Simulation summary

Compound & Space group & Case & Theory & Remark & Theoretical bandgap energy [eV] \\
\hline
Zr$_3$TiSb$_2$As$_2$ & P$\bar{3}$m1 & ordered P3m1 structure with 5% unlike-atom pairs & TPSS & doubtful: a label or description may not fit the structure that was computed & 0.0 \\